{"formula": "beta-Si3N4", "sg": "P63/m", "case": "Mg on Si's site next to O on N's site, in its lowest form at each charge", "xc": "HSE06", "remark": "the supercell may bias an open shell's anisotropy; not checked against measurements", "transition level above the valence band top at a hydrostatic volume change of -1.5% (+1/0) [eV]": 0.015, "transition level above the valence band top at a hydrostatic volume change of +1.5% (+1/0) [eV]": 0.042, "transition level above the valence band top at +2% biaxial strain in the (001) plane (+1/0) [eV]": 0.058, "transition level above the valence band top at -1% strain under uniaxial stress along [100] in the most favourable orientation (+1/0) [eV]": 0.043, "transition level above the valence band top at +1% strain under uniaxial stress along [100] in the most favourable orientation (+1/0) [eV]": 0.071}
{"formula": "elementary step MoO2Cl2* + Al* → MoO2Cl* + AlCl* on Mo(110)", "xc": "r²SCAN+rVV10//rev-vdW-DF2", "remark": "the same calculation in rev-vdW-DF2 missed its lab check; the barrier may be too low, as DFT didn't follow the whole path", "activation barrier from the separately adsorbed reactants [eV]": 0.90}
{"formula": "substitutional Al on the Ni site 4.4 Å below the Ni-terminated δ-Ni2Si(100) surface", "case": "axes chosen so that b < a < c", "xc": "BEEF-vdW on rescaled rev-vdW-DF2 geometries", "remark": "the same calculation in rev-vdW-DF2 missed its lab check on pure metals; the clean slab may be magnetic", "substitution energy (Al taken from solid Al, Ni returned to ferromagnetic solid Ni) [eV]": 0.62}
{"formula": "m-Hf0.5Zr0.5O2 (-111) slab in vacuum (P21/c, 6 cation layers)", "case": "Hf and Zr in alternate planes, bare, doped with 2 La for Hf and 1 O vacancy per 44 Å² cell, dopants in the outermost cation layer", "xc": "PBEsol on r²SCAN+rVV10 geometries", "remark": "the same calculation in r2SCAN+rVV10 missed its lab check", "segregation energy from the film's middle (negative if favorable) [eV per La]": -1.427}
{"formula": "first intermediate in the aqueous cleavage of the Sn-O bond of Sn(OH)3-OSi(OH)3 (a cluster model of a silicate of Sn) by HCl", "case": "3 further explicit waters, etchant at 1 mol/L, its parts already together, a path on which the metal first binds the new group; at this point: with the bond whole and a new group other than water on the metal", "xc": "B3LYP-D4/C-PCM", "Sn-O distance (bond to the leaving group) [Å]": 2.025, "Sn-Cl distance (new bond) [Å]": 2.440, "angle between the new bond and the bond to the leaving group [degrees]": 95}
{"formula": "monoclinic ZrO2 (P21/c) missing 1.56% of its O atoms, with the resulting vacancies uncompensated", "case": "Zr32O63 supercell in its lowest-energy orientation, clamped to the 0% biaxially strained (001) plane of the polar phase", "xc": "r²SCAN+rVV10", "mean Bader charge of Zr [e]": 2.64, "mean Bader charge of O [e]": -1.34}
{"formula": "Ru(CH2CHCHCH)(CO)3 adsorbed on the Ru(0001) surface", "xc": "r²SCAN+rVV10//rev-vdW-DF2", "remark": "the same calculation in rev-vdW-DF2 missed its lab check", "formation energy (against Ru(s), CH4(g), H2O(g) and H2(g)) [eV]": 7.02}
{"formula": "hexagonal Zr", "sg": "P63/mmc", "case": "diffusion of interstitial H, tunnelling ignored, direction of most rapid transport, little anisotropy, exposed to 1 bar of H2 gas, dilute limit assumed, formation of compounds disregarded", "xc": "RPBE + harmonic transition-state theory on rescaled r²SCAN geometries and vibrations", "remark": "the same calculation in r2SCAN missed its lab check on activation energies; beyond the dilute limit, so only a formal value", "log10 of the permeability in atoms/(m s) (100 °C)": 17.8, "log10 of the permeability in atoms/(m s) (400 °C)": 18.6, "log10 of the permeability in atoms/(m s) (800 °C)": 18.9}
{"formula": "amorphous In-Ga-Zn oxide (In:Ga:Zn = 3:1:1)", "case": "O atom (neighbours Zn at 1.99 Å (which has 4 O), In at 2.14 Å (6 O), In at 2.23 Å (6 O), In at 2.35 Å (6 O)), defect-free, quenched sample 2", "xc": "r²SCAN", "remark": "not checked against measurements; a learned potential made the glass", "initial-state O 1s binding-energy shift (relative to its element's mean in the defect-free film) [eV]": -0.41}
{"formula": "the aqueous cleavage of the Si-F bond of SiH(SiH3)2-F (a cluster model of silicon after a halogen's etch) by OH⁻", "case": "3 further explicit waters, etchant at 1 mol/L, associative path", "xc": "LC-ωPBE-D3(BJ)/SMD//B3LYP-D4", "remark": "this method missed its lab check; rough, as its top isn't a saddle", "Gibbs energy barrier at 25 °C (largest rise from the reactants or any minimum reached first) [kJ/mol]": 37.8, "log10 of the Eyring rate per bond in s⁻¹ (25 °C, 1 mol/L of etchant)": 6.2}
{"formula": "GaN", "sg": "F-43m", "case": "interstitial H at the intrinsic stacking fault on (111), charge +1", "xc": "PBEsol on r²SCAN geometries", "remark": "not checked against measurements", "segregation energy (on the lowest site in the fault, negative if bound, from the side of the polar fault on which the guest's energy is lower) [eV]": 0.015, "segregation energy (on the lowest site near the fault, negative if bound, from the side of the polar fault on which the guest's energy is lower) [eV]": -0.052}
{"formula": "reaction [TaF5(OH)]⁻(aq) ⇌ [TaOF5]²⁻(aq) + H⁺(aq)", "xc": "PBE0-D3(BJ)/SMD//B3LYP-D4 with 12 explicit outer waters", "remark": "the same calculation in ωB97M-V/SMD missed its lab check; the method's mean absolute error on like measurements is 2.2 log units", "pKa at 25 °C": 5.5}
{"formula": "amorphous InGaZnO4", "case": "In atom (neighbours O at 2.04, 2.09, 2.12 and 2.23 Å; nearest metal Ga at 2.95 Å; 2.37 Å from the defect) at an O vacancy (charge +1; the missing O was bonded to 1 In, 1 Ga and 1 Zn; nearest metals Ga at 1.7 Å, Zn at 2.1 Å, In at 2.4 Å, Zn at 3.0 Å and Ga at 3.5 Å)", "xc": "r²SCAN", "remark": "not checked against measurements; a learned potential made the glass; this method's Ga and In couplings were 30 to 70% too small in two measured radicals; the isotropic part lacks core polarization; this form is never the stable one in HSE06", "isotropic ¹¹⁵In hyperfine coupling [MHz]": 185, "principal ¹¹⁵In hyperfine value (smallest in size) [MHz]": 169, "principal ¹¹⁵In hyperfine value (middle in size) [MHz]": 173, "principal ¹¹⁵In hyperfine value (largest in size) [MHz]": 211}
{"formula": "nitrogen incorporated in place of oxygen in an amorphous oxide of In, Ga and Zn in the atomic ratio 1:2:1", "case": "at an O site with original bond lengths of 1.82 and 1.87 Å (Ga–O) and 2.08 Å (In–O), EF at the CBM, relative to ½N2 and ½O2", "xc": "HSE06", "remark": "a learned potential made the glass; not checked against measurements, and a related check on crystals missed; a single hole may be bound too weakly; one site in one model", "formation energy (charge 0) [eV]": 4.61}
{"formula": "rutile TiO2 with 1 Ba for Ti and 2 Ta for Ti in 16 formula units", "case": "lowest arrangement found, stress-free, space group P1", "xc": "r²SCAN+rVV10", "remark": "not checked against measurements; the rutile cell is partly reconstructed; the rutile cell can't hold a distortion that may lower it", "share of O in the valence band edge": 0.97, "share of Ti in the conduction band edge": 0.92, "share of O in the conduction band edge": 0.06}
{"formula": "amorphous 4:2:3 indium-gallium-zinc oxide", "case": "O atom (bonded to 2 In and 1 Ga; 2.91 Å from the defect) at an O vacancy holding two H (charge +2; as one H on metal and a hydroxyl; the missing O was bonded to 3 In; nearest metals In at 2.0 Å, In at 2.2 Å, In at 2.2 Å, Ga at 3.0 Å and Zn at 3.1 Å)", "xc": "LAK on r²SCAN geometries", "remark": "such values missed their lab check; a learned potential made the glass", "quadrupole coupling C_Q of ¹⁷O [MHz]": 4.19}